First-principles data

| Formula | Symmetry | Theory | Remark | Average volume per atom [Å³ per atom] |
|---|---|---|---|---|
| CsFe2As2 | I4/mmm | r²SCAN | doubtful | 21.6 |